First-principles data

ZnPb2S2Se in C2, monoclinic / DFT (PBEsol) (remark: doubtful) / unit cell dimension b 4.504 Å
MnLi4Au intermetallic in Cmmm, orthorhombic / DFT (PBEsol) (remark: not the ground state) / formation enthalpy 0.0 eV/atom
Hf3Pb intermetallic in Pm-3n, cubic / HSE03 / theoretical E_gap 0.0 eV
Ti3Mo2Al in P4/mmm, at 8 GPa / optB88-vdW / average volume per atom 15 Å^3/atom
ordered Ba0.5Sr0.5Sc2O4 in P-31m, trigonal, on the lattice of BaSrAl4O8 / DD-r²SCANH / theoretical E_gap 7.2 eV
Sr2MnF6 (strontium manganese fluoride) in Cmce, orthorhombic / SevenNet-0 (machine-learned potential) (remark: without LO-TO splitting) / ω_max(Γ) 386 cm⁻¹
PtS2 in P-3m1, on the lattice of NiS2 / M06-SX (remark: doubtful) / theoretical direct gap E_g,dir 1.441 eV
CuAgBiF8 in Cm / DFT (r2SCAN) / minimum first-shell distance around F 1.849 Å / largest F–ligand distance in the first coordination shell 2.288 Å
Ba2PtCuSb2 (barium platinum copper antimonide) in P-6m2, hexagonal, +3% biaxial strain in the (0001) plane / DFT-LDA / theoretical E_gap 0.0 eV
C2H7N3O2 in P-1 / rVV10 / electron effective mass 3.35 m_0
Ti3VMo4Pd4 intermetallic in P-1, triclinic / DFT (r2SCAN) / average volume per atom 15 Å^3/atom
ordered Sn0.375Ge0.25Si0.375 in P3m1, trigonal / AM05+SOC / electronic DOS in a window of about ±0.2 eV centered on the Fermi energy 0.177 states/eV per atom